{"compound": "B2LaNRh2", "space_group": "I4/mmm", "system": "S substitutional on N, 1-in-5 replacement", "method": "hybrid DFT (HSE06)", "density of states within about 0.4 eV of the Fermi level [states/eV per atom]": 0.126}